DFT results

Crystal, Space group, Theory, Remark, ΔH_mix relative to TaIr2Cu (I4/mmm) and TaIr2Au (I4/mmm) [meV/atom]
Ta3Ir6Cu2Au, Immm, LDA, doubtful: it includes the strain energy of another functional's geometry, 2.512